Calculations on W₂MoSi₆ (tungsten molybdenum silicide) [Fmmm] (uniaxial [001] strain of +0.75%) with PBEsol yield a cell parameter a of 4.523 Å, a lattice constant b of 7.811 Å, a lattice parameter c of 13.68 Å, a mass density of 8.686 g cm⁻³, a mean nearest-neighbor separation of 2.588 Å and a min. Mo–1NN distance of 2.603 Å.

Experiment gives Nb3P (P42/n) at ambient pressure a density of 7.875 g/cm³ (X-ray). Calculations on Nb₃P (niobium phosphide) [I-42m] (at 5 GPa) with PBEsol yield a cell parameter a of 10.11 Å, a lattice parameter c of 4.928 Å, a mass density of 8.176 g cm⁻³, a mean nearest-neighbor separation of 2.542 Å, a min. P–1NN distance of 2.527 Å and a d_max from P to its first coordination shell of 2.562 Å.

With PBE+D3(BJ), we obtain for Cl₂MoP₂W [P-6m2] a cell parameter a of 3.007 Å, a lattice parameter c of 12.85 Å, a mass density of 6.810 g cm⁻³, a mean nearest-neighbor separation of 2.496 Å, a min. P–1NN distance of 2.466 Å and a d_max from P to its first coordination shell of 2.466 Å.

With PBE, we obtain for ZrTa₄C₅ (zirconium tantalum carbide) [R-3m] (at 15 GPa) a cell parameter a of 3.147 Å, a lattice parameter c of 38.60 Å, a mass density of 13.17 g cm⁻³, a mean nearest-neighbor separation of 2.216 Å, a min. Ta–1NN distance of 2.206 Å and a d_max from Ta to its first coordination shell of 2.220 Å.

Calculations on LaEuP2O8 [I-4m2] (+1% biaxial strain in the (110) plane) with PBEsol yield a cell parameter a of 7.100 Å, a lattice parameter c of 6.277 Å, a mass density of 5.049 g cm⁻³, a mean nearest-neighbor separation of 1.695 Å, a min. O–1NN distance of 1.550 Å and a d_max from O to its first coordination shell of 1.554 Å.

Calculations on L11 CuNi ((0001) plane strained biaxially by -1.2%) with PBEsol yield a cell parameter a of 2.448 Å, a lattice parameter c of 12.33 Å, a mass density of 9.522 g cm⁻³, a mean nearest-neighbor separation of 2.448 Å, a min. Ni–1NN distance of 2.448 Å and a d_max from Ni to its first coordination shell of 2.493 Å.

With PBEsol, we obtain for InGaAlSb₃ (indium gallium aluminum antimonide) [Imm2] ((100) plane strained biaxially by +2%) a cell parameter a of 4.383 Å, a lattice constant b of 4.530 Å, a lattice parameter c of 19.07 Å, a mass density of 5.059 g cm⁻³, a mean nearest-neighbor separation of 2.710 Å and a min. Al–1NN distance of 2.692 Å.

With LDA, we obtain for CuAu-ordered GaP₀.₅As₀.₅ a cell parameter a of 3.890 Å, a lattice parameter c of 5.502 Å, a mass density of 4.892 g cm⁻³ and a mean nearest-neighbor separation of 2.369 Å.

With PBE+U, we obtain for Ca₂YCr₃O₈ (calcium yttrium chromium oxide) [P4/mmm] a cell parameter a of 3.863 Å and a lattice parameter c of 11.67 Å.

Calculations on KCo₂O₃ (potassium cobalt oxide) [R-3m] with PBE+U yield a cell parameter a of 5.723 Å and a lattice parameter c of 18.56 Å.

With r2SCAN, we obtain for ordered W₀.₅Mo₀.₅O₃ [Imma] a cell parameter a of 7.487 Å, a lattice constant b of 7.487 Å, a lattice parameter c of 8.039 Å, a mass density of 5.539 g cm⁻³, a mean nearest-neighbor separation of 1.812 Å and a min. Mo–1NN distance of 1.719 Å.

With PBE, we obtain for ScInO₃ (scandium indium oxide) [R-3c] a cell parameter a of 5.552 Å, a lattice parameter c of 14.25 Å, a mass density of 5.439 g cm⁻³ and a mean nearest-neighbor separation of 2.073 Å.

With rev-vdW-DF2, we obtain for Ge2BiSbTe5 [R3m] (at 3 GPa) a cell parameter a of 4.174 Å, a lattice parameter c of 52.02 Å, a mass density of 7.072 g cm⁻³, a mean nearest-neighbor separation of 2.940 Å, a min. Ge–1NN distance of 2.805 Å and a d_max from Ge to its first coordination shell of 2.812 Å.

With r2SCAN, we obtain for C₅Ge₂Si₅ [Cm] (at 12 GPa) (remark: doubtful: the cells may differ in a second way, such as a distortion that only some of them made, so their differences needn't come from the stated change) a cell parameter a of 17.63 Å, a lattice constant b of 2.588 Å, a lattice parameter c of 6.413 Å, a mass density of 3.991 g cm⁻³, a min. Si–1NN distance of 1.788 Å and a d_max from Si to its first coordination shell of 2.588 Å.

With PBEsol, we obtain for intermetallic TiTaNb₂Co₄ [Amm2] (uniaxial [001] strain of -0.8%) a cell parameter a of 4.159 Å, a lattice constant b of 6.554 Å, a lattice parameter c of 7.825 Å, a mass density of 10.13 g cm⁻³, a mean nearest-neighbor separation of 2.526 Å and a min. Ti–1NN distance of 2.509 Å.

With PBE, we obtain for intermetallic Zr₄V₄W₃Re [C2/m] (uniaxial [100] strain of +1%) a cell parameter a of 9.275 Å, a lattice constant b of 5.288 Å, a lattice parameter c of 9.106 Å, a mass density of 10.32 g cm⁻³, a mean nearest-neighbor separation of 2.778 Å and a min. Re–1NN distance of 2.617 Å.